Simulation summary

We ran RPBE ΔSCF on r2SCAN+rVV10 geometries on a surface Mo atom (bonded to 10 Mo, and to O and N of the adsorbate; 1.1 Å below the adsorbate-free surface's top heavy atom; Mo-Mo 2.63 to 3.20 Å, Mo-adsorbate O 2.02 Å, Mo-adsorbate N 2.14 Å) beside intact adsorbed NO on O-covered Mo(110) (0.50 ML, threefold sites, 2×1) (adsorption density 0.89 nm⁻²) (remark: a bond of the surface opens) and found that its Mo 3d5/2 binding energy (referenced to the Fermi level, calibrated to one measured line) is 228.07 eV and its binding energy offset of the molybdenum 3d5/2 photoemission peak from the substrate's own peak is 0.17 eV.
When an O atom (neighbours In at 2.05 Å (which has 5 O), In at 2.09 Å (6 O), In at 2.29 Å (4 O); 2.26 Å from the defect) at an O vacancy holding one H (charge -1; as H on metal; the missing O was bonded to 3 In and 1 Zn; nearest metals Ga at 1.6 Å, In at 1.7 Å, In at 2.4 Å, Zn at 3.0 Å and In at 3.6 Å) in amorphous 2:1:1 indium-gallium-zinc oxide is calculated with r2SCAN ΔSCF (remark: not checked against measurements; a learned potential made the glass; metals trap two of the electrons, and in HSE06 such forms are almost never as stable as charge +1; without the cell's charged background, about 0.2 eV higher per unit of positive charge), the O 1s XPS binding energy shift vs. the mean over O atoms in the defect-free film is -1.00 eV.
When an O atom (bonded to 2 In and 2 Zn at 2.04 to 2.22 Å) in a-InGaZnO4 (cooling rate 3 K/ps) (melt-quench model no. 3, without defects) is calculated with HSE06 on r2SCAN geometries (remark: such values missed their lab check; a learned potential made the glass; the sign means little, as η is near 1), the C_Q (e²qQ/h) of ¹⁷O is -1.78 MHz.
When the aqueous cleavage of the Si-Si bond of SiH2(OH)-SiH2BH3⁻ (a cluster model of boron-doped silicon) by HF (3 added explicit waters, c(etchant) = 1 mol/L, along the associative path) is calculated with DLPNO-CCSD(T)/CBS//B3LYP-D4 plus ωB97M-V/SMD solvation (remark: this method missed its lab check; the change with temperature is unreliable), the log₁₀(k_TST/s⁻¹) per bond (80 °C, [etchant] = 1 M) is -10.0.
When a free pair of neutral lithium and neon atoms (lowest electronic state found, interaction energy divided by the bare nuclear Coulomb repulsion) is calculated with scalar-relativistic r2SCAN (remark: not checked against measurements), the V(r)/[Z₁Z₂e²/(4πε₀r)] at a separation of 2 Å is 0.000830, the V(r)/[Z₁Z₂e²/(4πε₀r)] at a separation of 2.2 Å is 0.000677, the V(r)/[Z₁Z₂e²/(4πε₀r)] at a separation of 2.4 Å is 0.000564, the V(r)/[Z₁Z₂e²/(4πε₀r)] at a separation of 2.6 Å is 0.000452 and the V(r)/[Z₁Z₂e²/(4πε₀r)] at a separation of 2.8 Å is 0.000335.
When a Zn atom (bonded to 4 O at 1.90 to 1.99 Å) in amorphous Ga-Zn oxide (Ga:Zn = 2:1) (defect-free, quenched sample 1) is calculated with r2SCAN (remark: such values missed their lab check; a learned potential made the glass), the C_Q(⁶⁷Zn) is 18.8 MHz and the asymmetry η_Q of the quadrupole coupling tensor is 0.65.
We ran r2SCAN on Zn substituting for Si at the Σ11 (113)[1-10] symmetric tilt grain boundary in fluorite CoSi2 (1.07 solute atoms per nm²) (remark: not checked against measurements) and found that its E_seg (best site, relative to the matching site in bulk CoSi2, negative if bound) is -1.03 eV.
We ran LAK on r2SCAN geometries on a Ga atom (neighbours O at 1.79, 1.81, 1.81 and 1.97 Å; nearest metal Ga at 2.84 Å; 2.7 Å from the defect) at interstitial H (charge 0; as unbonded H; nearest metals Ga at 2.4 Å, Ga at 2.7 Å, Ga at 2.8 Å, Ga at 2.9 Å and Ga at 3.0 Å) in amorphous Ga2O3 (remark: a learned potential made the glass; the isotropic part lacks core polarization; this form is never the stable one in HSE06) and found that its ⁶⁹Ga isotropic HFC constant is -22.9 MHz, its principal value of A(⁶⁹Ga) with the smallest magnitude is -22.4 MHz, its principal ⁶⁹Ga hyperfine coupling constant of intermediate magnitude is -22.7 MHz and its largest-magnitude principal component of the gallium-69 hyperfine interaction is -23.7 MHz.
We ran r2SCAN+rVV10 on a gain peak (mostly the symmetric Si-H stretch of SiH2 bonded to Cl and Si) in the infrared difference spectrum (after less before, reacting groups only, field normal to the surface, 20 cm-1 line width) of the step SiH2Cl2(g) → SiH2Cl* + Cl* (at an adatom and the nearest rest atom (bare Si and bare Si)) on clean Si(111)-2×2 with adatoms (cell area 1.5 nm²) (remark: not checked against measurements; this method's intensities are noisy on Si and Ge, and weak ones by twofold or more; the product may have lower forms) and found that its IR band strength gained per cell, quoted for a single line with the same peak height is 9.3 km/mol.
When the MnP-type NiSi(010) / C11b MoSi2(110) junction (stack order bottom → top, 5:8 coincidence-lattice match, strained by at most 2.4%, twist angle 2° between consecutive crystals' close-packed rows) is calculated with r2SCAN (remark: an idealized interface; a lower structure may exist), the areal net Bader charge density of the lower NiSi slab is -1.7 e/nm² and the Q_Bader/A of the upper MoSi2 is 1.7 e/nm².
When the wet-etch step in which HCl in water breaks the Ge-O bond of the GeO2 cluster model GeCl2(OH)-OGeH3 (associative mechanism, 3 additional explicit waters, preformed etchant complex at 1 mol/L) is calculated with LC-ωPBE-D3(BJ)/SMD//B3LYP-D4 (remark: this method missed its lab check; in ωB97M-V/SMD it lies below a neighboring minimum, so is no barrier from that side), the relative free energy of the second transition structure (H transfer) at 25 °C, with the sum of the isolated reactants set to zero is 28.5 kJ mol⁻¹.
We ran PBE0-D3(BJ)//ωB97X-D3(BJ) on the gas-phase dissociative ionization e⁻ + SiHClBr → SiClBr⁺ + H + 2 e⁻ (remark: not checked against measurements) and found that its thermochemical onset at 0 K is 11.34 eV.
When the gas-phase silylation BCl3 + SiH4 → BCl2SiH3 + HCl is calculated with r2SCAN-D4//ωB97X-D3(BJ) (remark: not checked against measurements), the 298 K activation enthalpy for the singlet channel measured from the separated-reactant asymptote is 161.2 kJ mol⁻¹.
We ran r2SCAN + spin-orbit coupling + Boltzmann transport with a constant relaxation time on TaFeP (space group Pnma) (r2SCAN structure, axes b < a < c) (remark: the same calculation in r2SCAN missed its lab check on Hall coefficients for a constant mean free path) and found that its 295 K ordinary Hall coeff. (low field, B along a, − for electrons, + for holes) is -7.89 ×10⁻¹⁰ m³/C, its low-field ordinary Hall constant at 295 K for a field applied along the b direction (positive if hole-like) is 2.01 ×10⁻¹⁰ m³/C, its ordinary weak-field Hall coefficient at 295 K with the field along the c axis (negative for electron-like carriers) is -14.8 ×10⁻¹⁰ m³/C and its ordinary Hall coefficient R_0 in the weak-field limit at 295 K, averaged over directions (negative for electron-like carriers) is -6.88 ×10⁻¹⁰ m³/C.
When the reaction O-H* + MoO2Cl2 → O-MoO2Cl* + HCl at a full inhibitor layer of acetic acid (bound by AcOH + OH* → C2H3O2* + H2O; 3.4 per nm²), less one molecule per cell, on amorphous SiO2 with 4.1 OH/nm² (10 Pa gas pressure, 1.45 nm² cell) is calculated with transition-state theory on r2SCAN+rVV10 (remark: not checked against measurements; an unconfirmed saddle; one patch of a glass that a learned potential made; the slab has a lower form; with estimated vibrations), the Arrhenius E_a of the reaction from the adsorbed state at 400 °C is 0.74 eV, the log10 of the pre-exponential factor for the reaction from the adsorbed state in s⁻¹ at 400 °C is 13.2, the common logarithm of the forward reaction rate coefficient (per second, from the adsorbed state) at 400 °C is 7.7, the base-10 logarithm of the reverse rate coefficient in s⁻¹ at 400 °C is 11.0 and the lg of the reactive collision probability at the surface at 400 °C is -3.7.
We ran r2SCAN on substitutional Nb on the Hf site (NbHf) in monoclinic hafnium(IV) oxide (charge +1, atom: Hf with 7 O at 2.04 to 2.22 Å, 3.9 Å from the defect) and found that its ground-state partial charge on hafnium from Bader analysis is 2.66 e and its Δq_Bader(Hf) relative to the pristine bulk is 0.01 e.
When the band of the antisymmetric Si-H stretch of SiH3 bonded to Ge (2 modes per cell) at the reacting site after the step SiH4(g) → SiH3* + H* (at two bonded surface atoms (bare Ge and bare Ge)) on otherwise H-covered Ge(110) (1.4 nm² cell) is calculated with r2SCAN+rVV10 (remark: the product may have lower forms), the lowest harmonic frequency in the band is 2210 cm⁻¹ and the ω_harm (highest mode of the band) is 2233 cm⁻¹.
When a free-standing (10-10) film of 13 cation layers cut from α (corundum, R-3c) Al2O3 (indexed on a 4.8 × 4.8 × 13.0 Å cell, bare) is calculated with LDA on r2SCAN+rVV10 geometries (remark: not checked against measurements), the surface energy σ (mean of both faces) is 2.60 J m-2, the energy relative to the bulk α (corundum, R-3c) phase is 384.0 meV per cation and the absolute difference in E_vac between the top and bottom surfaces is 0.00 eV.
We ran TASK on a Si dangling bond (backed by three N) with P in place of the Si near the interface of SiO2 on Si3N4 (6.8 Å into the amorphous Si3N4 from interface 1) (remark: one site in one model; a metastable level in HSE06; the glass itself may hold the carrier; the same calculation in HSE06 missed its lab check) and found that its thermodynamic charge-state transition energy (+1/0) measured from the valence band top of amorphous Si3N4 is 0.84 eV.
We ran HSE06 on r2SCAN geometries on an In atom (neighbours O at 2.08, 2.09, 2.11, 2.28 and 2.31 Å; nearest metal Ga at 3.06 Å; 3.32 Å from the defect) at interstitial H (charge 0; as H on metal; nearest metals Zn at 1.7 Å, Zn at 2.8 Å, Ga at 2.9 Å, In at 3.2 Å and In at 3.3 Å) in amorphous In-Ga-Zn oxide (In:Ga:Zn = 2:1:2) (remark: a learned potential made the glass; the structure isn't a minimum in HSE06; this form is never the stable one in HSE06) and found that its s-projected atomic spin population (PAW sphere) is -0.001 electrons, its p component of the local spin magnetization in the PAW sphere is -0.001 electrons and its n_d↑ − n_d↓ in the atom's PAW sphere is 0.000 electrons.
When cubic C (carbon) (space group Fd-3m, no. 227) ((111) biaxial tension, equal in-plane strains, zero out-of-plane normal stress) is calculated with r2SCAN, the average biaxial true stress at 24% equibiaxial strain is 96.5 GPa and the average biaxial true stress at 26% equibiaxial strain is 94.3 GPa.
When Al in place of one Si atom 4.1 Å below the Si-terminated NbSi2(10-12) surface is calculated with BEEF-vdW on rescaled rev-vdW-DF2 geometries (remark: the same calculation in rev-vdW-DF2 missed its lab check on pure metals), the ΔE_sub (Al from Al(s), Si to Si(s)) is 0.35 eV.
We ran DD-RSH-CAM on a F interstitial (F_i) in α-beryllium monoxide (remark: a lower state may be missing; the host's gap may be too wide; this method missed its lab check) and found that its (+/-) CTL above the VBM is 4.75 eV and its (+/-) CTL below the CBM is 6.92 eV.
When the reaction SiClF3* → SiClF2* + F* on Ni/Si-terminated NiSi(111) is calculated with harmonic transition-state theory on RPBE//rev-vdW-DF2 (remark: the saddle is mainly another motion than the bond's breaking; the reactant is unbound in this method, so this means little), the log10(k_f/s⁻¹) at 200 °C is 2.3, the log10(k_f/s⁻¹) at 300 °C is 3.9 and the log10(k_f/s⁻¹) at 400 °C is 5.1.
We ran binary-encounter-Bethe (BEB) theory on Hartree-Fock orbitals with an ωB97M-V threshold on gaseous C2F5Br (name: bromopentafluoroethane) (remark: not checked against measurements) and found that its Maxwellian electron-impact ionization rate coefficient at T_e = 2 eV is 1e-16 m³/s, its Maxwellian electron-impact ionization rate coefficient at T_e = 3 eV is 1e-15 m³/s, its Maxwellian electron-impact ionization rate coefficient at T_e = 5 eV is 7.9e-15 m³/s and its Maxwellian electron-impact ionization rate coefficient at T_e = 10 eV is 5e-14 m³/s.
We ran r2SCAN on an O atom (bonded to 2 In and 2 Zn; 3.73 Å from the defect) at interstitial H (charge -1; as a hydroxyl; nearest metals In at 2.7 Å, In at 2.8 Å, In at 2.9 Å, Ga at 2.9 Å and Zn at 3.1 Å) in amorphous 3:1:1 indium-gallium-zinc oxide (remark: not checked against measurements; a learned potential made the glass; it may ionize in a larger cell; metals trap two of the electrons, and in HSE06 such forms are almost never as stable as charge +1; includes a lasting rearrangement of the glass; without the cell's charged background, about 0.2 eV higher per unit of positive charge; with the core hole its sign may differ) and found that its initial-state contribution to the O 1s binding energy shift from the average over O atoms in the defect-free film is -0.38 eV and its O 1s binding energy shift without final-state effects, relative to the same atom in the absence of the defect is 0.09 eV.
When Pca2₁ ZrO2 with 6.25% Gd on cation sites and 3.12% F on anion sites (stress-free, Zr30Gd2O62F2 SQS supercell, one configuration) is calculated with HSE06 (remark: not checked against measurements), the mean electronic dielectric constant is 4.58.
When thiophene adsorbed on hydroxylated anatase TiO2(001), with 4.7 terminal OH per nm² (not dissociated, surface concentration 0.78E14 cm-2) is calculated with rev-vdW-DF2//r2SCAN+rVV10 (remark: not checked against measurements; the real surface's reconstruction is left out), the adsorption energy (negative if bound) is -0.48 eV.
When ZrO2:Ti (6.25 cat%) in the monoclinic P21/c phase (lattice-matched to the polar phase's (111) plane under +3% biaxial strain, own minimum-energy orientation, cation disorder from a single Zr30Ti2O64 SQS) is calculated with r2SCAN+rVV10, the Born effective charge Z* of Ti (average) is 5.21 e, the Born effective charge Z* of Zr (average) is 5.34 e and the Born effective charge Z* of O (average) is -2.67 e.
We ran PBE0-D3(BJ)//ωB97X-D3(BJ) on formation of a rearranged SiCl3OSiCl2⁺ ion via e⁻ + (SiCl3)2O → SiCl3OSiCl2⁺ + Cl + 2e⁻ in the gas phase (parent molecule: hexachlorodisiloxane) (remark: not checked against measurements) and found that its thermochemical onset at 0 K is 11.87 eV.
When an O atom (bonded to 2 Si at 1.60 to 1.61 Å with an angle of 150°; 2.4 Å from the defect's centre; 6.4 Å into the amorphous SiO2 from the interface) at an O vacancy (charge 0; 5.9 Å into the amorphous SiO2 from the interface) in a stack of all-amorphous Al2O3-on-SiO2 stack is calculated with PBEsol ΔSCF on HSE06 geometries (remark: atoms' shifts narrowly missed their lab check; one small model of the interface; includes this model's interface dipole), the O 1s chemical shift from the average binding energy in the bulk-like region of the amorphous Al2O3 in the absence of the defect is 0.44 eV, the initial-state contribution to the O 1s core-level shift relative to the mean line position inside defect-free amorphous Al2O3 is 0.04 eV and the O 1s final-state shift, referenced to the mean peak position in the interior of the pristine amorphous Al2O3 is 0.40 eV.
We ran scalar-relativistic r2SCAN on an isolated pair of neutral Te and Re atoms (lowest electronic state found, spin-unrestricted) and found that its expectation value of S² at a separation of 1.5 Å is 0.76, its expectation value of S² at a separation of 1.6 Å is 0.76, its expectation value of S² at a separation of 1.8 Å is 0.76, its expectation value of S² at a separation of 2 Å is 8.78, its expectation value of S² at a separation of 2.2 Å is 8.79 and its expectation value of S² at a separation of 2.4 Å is 8.81.